{"formula": "C6 Si5 Sn1", "sg": "Cm", "xc": "GFN1-xTB (tight binding)", "direction-averaged hole mass mh (harmonic mean) [m0]": 0.889, "G_VRH [GPa]": 124.2, "E_Hill [GPa]": 307.8}